Simulation summary

[DFT-r2SCAN] MgO5WZn (C2/c, monoclinic): magnetic moment = 0.00 μB/atom
[r2SCAN+rVV10] Cs3Ga13As10 (R-3): shear modulus = 39 GPa, tensile modulus = 94 GPa
[DFT-r2SCAN] Ti2Cr2ZnSi7 (C2/c), (26-1) surface: electron work function = 4.21 eV
[r2SCAN+rVV10] In2LiSe4Tl (R-3m, rhombohedral): magnetic moment = 0.00 μB/atom
[DFT-HSE06] LiBaAl3N4 (P-1): magnetic moment = 0.00 μB/atom
[DFT-HSE06] ordered Hg0.75Zn0.25Se (I-42m, tetragonal): magnetic moment = 0.00 μB/atom
[DFT-r2SCAN] As4Ru6Y (P-6m2, hexagonal): bulk modulus K = 218 GPa
[HSE06+D3] Al2MgTe4 (R-3m, rhombohedral): atomic volume = 29.2 A^3/atom
[DFT-r2SCAN] NiS8W4 (P63mc, hexagonal), neutral V(Ni) defect, at the Ni-rich extreme: E_form = -0.73 eV
[DFT-r2SCAN] FKNaO4SrTa (P21/c, monoclinic): formation energy ΔE_cp relative to the most competing phases = 55 meV atom⁻¹
[DFT-r2SCAN] B-Nb2O5 (001) surface (C2/c, monoclinic): surface formation energy = 0.86 J m⁻²
[r2SCAN+U] F2La2NiO3 (C2/c, monoclinic): ΔH_f = -3.37 eV per atom
[DFT-r2SCAN] IrLi3Mg2 (R-3m, rhombohedral): ΔH_f = -0.15 eV per atom
[DFT-r2SCAN] GaLa3N (Cmcm, orthorhombic): density ρ = 6.41 g/cc, cohesion energy = 4.78 eV per atom, density of states at the Fermi level = 0.684 per eV per atom
[r2SCAN+rVV10] AgAu3Pt2 (Cmcm, orthorhombic): ΔH_f = 0.03 eV per atom
[r2SCANh] InN3Sr3 (P63/m, hexagonal): atomic volume = 20.3 A^3/atom